Calculated properties

carborundum (SiC) (space group P6$_3$mc), Si_i at the Si-terminated core of the 90° Shockley partial of a basal-plane dislocation, 4H polytype, Burgers vector 1/3⟨1-100⟩, line along ⟨11-20⟩, glide plane (0001), core structure: glide set, with the double-period reconstruction, one defect per 12.3 Å of line | dielectric-dependent r2SCAN hybrid on r2SCAN geometries (remark: the same calculation in r2SCAN missed its lab check in Si) | binding energy to the dislocation (positive = attractive) for a mid-gap Fermi level, charge state +1 at the core and +2 in the bulk: 4.37 eV
elemental silicon (Si) (space group Fd-3m), H interstitial at the interstitial-type Frank partial dislocation, Burgers vector 1/3⟨111⟩, line along ⟨110⟩, fault plane (111), core structure: 5/7 ring, with every atom fourfold, one defect per 15.4 Å of line | DFT-r2SCAN (remark: this method missed its lab check) | binding energy to the dislocation (positive = attractive) for a mid-gap Fermi level, charge state 0 at the core and +1 in the bulk: 0.84 eV | segregation energy to the dislocation for charge state +1, sign chosen so that positive means attraction: 0.72 eV | segregation energy to the dislocation for charge state 0, sign chosen so that positive means attraction: 1.06 eV
germanium (Ge) (space group Fd-3m), Ni substituting for Ge at the 90° Shockley partial, Burgers vector 1/6⟨112⟩, line along ⟨110⟩, glide plane (111), core structure: glide set, with the double-period reconstruction, one defect per 16.1 Å of line | HSE06 on r2SCAN geometries (remark: the same calculation in r2SCAN missed its lab check in Si; an electronic state is unsure) | binding energy to the dislocation (positive = attractive) for a mid-gap Fermi level, charge state -2 at the core and -1 in the bulk: 1.06 eV | segregation energy to the dislocation for charge state -1, sign chosen so that positive means attraction: 1.01 eV | segregation energy to the dislocation for charge state -2, sign chosen so that positive means attraction: 1.08 eV
GaN (space group P63mc), Si on Ga's site at the threading screw (c-type) dislocation, Burgers vector [0001], line along [0001], lowest core structure found, one defect per 10.4 Å of line | DFT-r2SCAN (remark: this method missed its lab check in Si) | binding energy to the dislocation (positive = attractive) at a Fermi level 1.02 eV above the VBM: 0.47 eV | binding energy to the dislocation (positive = attractive) at a Fermi level 2.25 eV above the VBM: 0.76 eV
iridium (Ir) (space group Fm-3m), Ga_Ir at the 60° 1/2⟨110⟩ dislocation, Burgers vector 1/2⟨110⟩, line along ⟨110⟩, glide plane (111), one defect per 8.1 Å of line | RPBE on PBEsol geometries (remark: the same calculation in r2SCAN missed its lab check in other metals) | defect–dislocation binding energy, positive for attraction: 0.57 eV
copper (Cu) (space group Fm-3m), Au_Cu at the 60° 1/2⟨110⟩ dislocation, Burgers vector 1/2⟨110⟩, line along ⟨110⟩, glide plane (111), one defect per 7.6 Å of line | RPBE on PBEsol geometries (remark: the same calculation in r2SCAN missed its lab check) | defect–dislocation binding energy, positive for attraction: 0.21 eV
molybdenum (Mo) (space group Im-3m), substitutional Zr on the Mo site at the 1/2⟨111⟩ screw dislocation, Burgers vector 1/2⟨111⟩, line along ⟨111⟩, one defect per 8.1 Å of line | RPBE on PBEsol geometries (remark: the same calculation in r2SCAN missed its lab check in other metals) | defect–dislocation binding energy, positive for attraction: 0.15 eV
elemental tantalum (Ta) (space group Im-3m), substitutional Si on the Ta site at the 1/2⟨111⟩ screw dislocation, Burgers vector 1/2⟨111⟩, line along ⟨111⟩, one defect per 8.5 Å of line | r2SCAN on PBEsol geometries (remark: this method missed its lab check) | defect–dislocation binding energy, positive for attraction: 0.52 eV
wolfram (W) (space group Im-3m), B interstitial at the 1/2⟨111⟩ edge dislocation, Burgers vector 1/2⟨111⟩, line along ⟨112⟩, glide plane (110), one defect per 7.7 Å of line | DFT-PBEsol (remark: the same calculation in r2SCAN missed its lab check) | defect–dislocation binding energy, positive for attraction: 2.81 eV
nickel (Ni) (space group Fm-3m), copper replacing nickel at the pure edge (1/2)⟨110⟩ dislocation, Burgers vector 1/2⟨110⟩, line along ⟨112⟩, glide plane (111), one defect per 8.7 Å of line | r2SCAN on RPBE geometries (remark: this method missed its lab check) | defect–dislocation binding energy, positive for attraction: 0.15 eV
elemental ruthenium (Ru) (space group P6$_3$/mmc), substitutional Ti solute on the Ru site at the core of a basal-slip ⟨a⟩ edge dislocation, Burgers vector 1/3⟨11-20⟩, line along ⟨1-100⟩, glide plane (0001), one defect per 9.3 Å of line | RPBE on PBEsol geometries (remark: the same calculation in r2SCAN missed its lab check in other metals) | defect–dislocation binding energy, positive for attraction: 1.09 eV
gallium monoarsenide (GaAs) (space group F-43m), interstitial Ni at the core of the 30° Shockley partial dislocation with As core atoms, Burgers vector 1/6⟨112⟩, line along ⟨110⟩, glide plane (111), core structure: glide set, with its core atoms paired along the line, one defect per 16.0 Å of line | HSE06 on r2SCAN geometries (remark: the same calculation in r2SCAN missed its lab check in Si) | segregation energy to the dislocation for charge state 0, sign chosen so that positive means attraction: 0.43 eV